Mg14CoAlO16 (P4/mmm) by r²SCAN+U -> cell volume per atom 9.3 Å3/atom
Tl5AtF8 (I-4) by r²SCAN -> cell volume per atom 21.5 Å3/atom
Y2NiAu3 (Pmm2) by r²SCAN -> cell volume per atom 20.8 Å3/atom
Cd3InCr8S16 (R3m) by r²SCAN -> cell volume per atom 19.6 Å3/atom
Y4GeTeS2 (P2/m) by r²SCAN -> cell volume per atom 24.3 Å3/atom
SrPdAu2Ge (Imm2) by r²SCAN -> cell volume per atom 21.0 Å3/atom
BaAtF (P4/nmm) by r²SCAN+rVV10 -> cell volume per atom 30.2 Å3/atom
CoNi2Pt6 (Fmmm) by r²SCAN -> cell volume per atom 13.9 Å3/atom
Pb5Bi2Te2Se6 (P-3m1) by r²SCAN+rVV10 -> cell volume per atom 30.3 Å3/atom
Cs3Cd2PuBr9 (P-3m1) by r²SCAN+rVV10 -> cell volume per atom 35.9 Å3/atom
Y5Ag2Te (I4/mcm) by r²SCAN -> cell volume per atom 27.1 Å3/atom
Cu3NiBr8 (C2/m) by r²SCAN+U+rVV10 -> cell volume per atom 24.3 Å3/atom
K3PmSm2Se6 (C2/m) by r²SCAN+rVV10 -> cell volume per atom 29.8 Å3/atom
MgIn2Al (P4mm) by r²SCAN -> cell volume per atom 22.3 Å3/atom
TiCuAuZn (F-43m) by r²SCAN -> cell volume per atom 14.7 Å3/atom
Sc7Zr5 (Cm) by r²SCAN -> cell volume per atom 24.1 Å3/atom
BaH2Br4 (Fdd2) by r²SCAN+rVV10 -> cell volume per atom 26.9 Å3/atom
Mo2Zn9Ga3 (P-3m1) by r²SCAN -> cell volume per atom 15.8 Å3/atom
SrPdZnGa2 (I-4m2) by r²SCAN -> cell volume per atom 20.2 Å3/atom
La4Pd3Sb8 (P-4m2) by r²SCAN+rVV10 -> cell volume per atom 26.9 Å3/atom
ordered Ba0.5Sr0.5AgTeF (P4mm) by r²SCAN -> cell volume per atom 23.9 Å3/atom
VPd6Au3 (P21/m) by r²SCAN -> cell volume per atom 15.6 Å3/atom
ScPd8Ag2 (C2/m) by r²SCAN -> cell volume per atom 15.6 Å3/atom
CsNp(PO4)2 (P-3) by r²SCAN -> cell volume per atom 17.6 Å3/atom